We ran r2SCAN on a (10-10)-oriented surface of Ta4W5 intermetallic (P-3m1, #164) (7.8 Å slab) and found that its mean distance to the nearest neighbour is 2.635 Å, its distance between the film's outermost nuclei is 6.323 Å and its shortest distance between two atoms is 2.504 Å.
When a (100)-oriented surface of Mg2ScCu intermetallic (I4/mmm, #139) (6.7 Å slab) is calculated with r2SCAN, the mean distance to the nearest neighbour is 2.769 Å, the distance between the film's outermost nuclei is 4.509 Å and the shortest distance between two atoms is 2.595 Å.
We ran PBEsol on a (001) film of Cr2ZrS4 (about 11 Å thick (on the ordered crystal's own axes), with O for the outermost S) and found that its mean distance to the nearest neighbour is 2.172 Å, its height between the outermost atoms is 8.907 Å and its distance from a replaced site to the nearest atom of the rest of the film is 1.965 Å.
When the (110) surface of MnAu2Sn6 (Immm) (11.1 Å film) is calculated with r2SCAN, the mean distance to the nearest neighbour is 2.834 Å, the distance between the film's outermost nuclei is 9.310 Å and the shortest distance between two atoms is 2.800 Å.